formula & symmetry & functional & density ρ [g/cm³] & avg. NN distance r$_{NN}$ [Å] & lattice parameter along the a axis [Å] & b lattice parameter [Å] & lattice constant c [Å] & ∠(a, c) of the conventional cell [°] \\
\hline
monoclinic InGaAl2O6 & Cm, monoclinic & DFT-PBEsol & 5.072 & 1.828 & 12.45 & 3.086 & 5.843 & 102.6 \\